When Fm-3m ScN(100) on top of Fm-3m LaP(100) is calculated with r2SCAN+rVV10, the work of separation (WoS) is 0.681 J/m², the shortest nearest-neighbour distance across the interface is 2.73 Å and the interface dipole potential is -0.245 eV. We ran r2SCAN+rVV10 on P4_2/mnm MgF2(110) on top of P4_2/mnm TiO2(110), coincidence cell 4 and found that its work of separation (WoS) is 0.772 J/m², its shortest nearest-neighbour distance across the interface is 1.92 Å and its interface dipole potential is 0.734 eV. We ran r2SCAN+rVV10 on P4/mmm FePd(100) on P42/nmc ZrO2(100) (remark: this method failed a lab check: work of separation) and found that its work of separation (WoS) is 1.98 J/m². We ran r2SCAN+rVV10 on Pnma NiGe(001) on top of F-43m ZnS(100) (remark: this method failed a lab check: work of separation) and found that its work of separation (WoS) is 1.08 J/m². When Im-3m K(110) on top of Pm-3m TiRe(110) is calculated with r2SCAN+rVV10, the work of separation (WoS) is 1.11 J/m², the shortest nearest-neighbour distance across the interface is 3.17 Å and the Φ(K) − Φ(TiRe) is -2.41 eV. We ran r2SCAN+rVV10 on P6_3/mmc Ti2InN(10-10) on top of F-43m BP(110) (remark: this method failed a lab check: work of separation) and found that its work of separation (WoS) is 1.65 J/m². When P4/nmm LiOH(001) on top of P2_1/m HfS3(001) is calculated with r2SCAN+rVV10, the work of separation (WoS) is 0.246 J/m², the shortest nearest-neighbour distance across the interface is 2.67 Å and the interface dipole potential is -0.307 eV. When F-43m CdSe(110) on top of Cmcm BaPdS2(110), coincidence cell 2 is calculated with r2SCAN+rVV10, the work of separation (WoS) is 0.543 J/m², the shortest nearest-neighbour distance across the interface is 2.62 Å and the interface dipole potential is 1.78 eV.